Calculated properties

Calculations on the reaction Si-C + HBr → Si-Br + H-C of one molecule with one Si-C bond in amorphous SiBCN with 8 at.% H (Si28B24N54C8H10 model) (at the bond giving the lowest saddle point located) with PBE0-D3(BJ) on r²SCAN+rVV10 geometries (remark: barely checked against measurements; the glass is a bond-switching model; this glass's gap and easiest reactions may be those of defects; probably about 0.2 eV too low, to judge by coupled cluster on molecules; the molecule may have easier ways to react) yield an activation energy relative to the molecule's lowest-energy state next to the bond of 1.55 eV.
Calculations on gaseous AlCl(OSiMe3) (name: chloro(trimethylsiloxo)aluminium) with binary-encounter-Bethe (BEB) theory on Hartree-Fock orbitals with an ωB97M-V threshold (remark: not checked against measurements) yield a total ionization cross section at an incident electron energy of 10 eV of 0.274 Å², a total ionization cross section at an incident electron energy of 12 eV of 0.673 Å², a total ionization cross section at an incident electron energy of 15 eV of 2.23 Å², a total ionization cross section at an incident electron energy of 20 eV of 6.71 Å², a total ionization cross section at an incident electron energy of 30 eV of 12.8 Å² and a total ionization cross section at an incident electron energy of 50 eV of 17.7 Å².
Calculations on an O atom (bonded to 1 Ga and 2 Zn; 2.37 Å from the defect) at an O vacancy holding one H (charge +1; as H on metal; the missing O was bonded to 2 Ga and 2 Zn; nearest metals Zn at 1.8 Å, Zn at 2.0 Å, Ga at 2.5 Å, Zn at 3.0 Å and Ga at 3.0 Å) in amorphous Ga-Zn mixed oxide with a molar Ga-to-Zn ratio of 1:1 with HSE06 on r²SCAN geometries (remark: such values missed their lab check; a learned potential made the glass) yield a ¹⁷O QCC (C_Q) of 5.83 MHz.
Calculations on Zn-substituted wurtzite GaN, 12.5% on cation sites, with 4.17% of N sites vacant to compensate (zero stress, single Ga42Zn6N46 SQS, lowest-energy unconstrained switching path found, 48 f.u. reversed) with r²SCAN+rVV10 yield a volume per cation at the transition state of 23.58 Å3, an axial ratio c/a at the transition state of 1.645 and a computed band gap (at the transition state) of 0.8 eV.
With optB88-vdW//rev-vdW-DF2, we obtain for ε-TiH2 (I4/mmm) (remark: not checked against measurements) a harmonic formation enthalpy at 298 K relative to solid Ti and gaseous H2 at 1 bar of -0.489 eV per atom.
With r²SCAN molecular dynamics, we obtain for the recoil ejection of Cl from the surface of (111) face of silicon with Cl at a coverage of 7.8 nm⁻² substituting for H in an original termination of one H per outermost atom (Cl recoil perpendicular to and away from the surface, outermost site, 1 Cl–Si surface bond, cell area 1.15 nm², 0 K) (remark: not checked against measurements) an estimated outward kinetic energy of the ejected Cl atom after a recoil of 4.972 eV of 0.15 eV and an estimated outward kinetic energy of the ejected Cl atom after a recoil of 5.934 eV of 1.33 eV.
With ωB97M-V//ωB97X-D3(BJ), we obtain for gaseous WOS⁻ (quartet, anion of: oxosulfidotungsten) (remark: the doublet is spin-contaminated, so the true gap may differ much) an electronic energy of the S = 1/2 state relative to the S = 3/2 state of 0.15 eV.
With r²SCAN+rVV10//rev-vdW-DF2, we obtain for the reaction CHCHCHCHCHC* → CHCHCCHCHC* + H* on Ni(111) (remark: the same calculation in rev-vdW-DF2 missed its lab check) an intrinsic activation energy of the surface step, from the adsorbed reactant of 0.71 eV.